SnGe7Te8 (R3m) was studied in r2SCAN+rVV10, where its E_f equals -0.07 eV per atom.
Within DD-RSH-CAM, an arsenic vacancy (V_As) in AuGeAs (C2) (remark: further charges may be stable) is found to have a donor level (+1/0) above Ev of 0.26 eV and a donor ionization energy (+1/0) of 0.00 eV.
The (20-1) surface of Bi3In5S12 (C2/m) (ending in half a plane of In over 2 S) was studied in r²SCAN, where its computed band gap energy at the crystal face equals 1.17 eV.
Within r2SCAN with HSE06 band edges, a copper vacancy (V_Cu) in BaCuSeF (P4/nmm) (in the growth that favours it most) is found to have a formation energy with the Fermi level at midgap of -0.80 eV.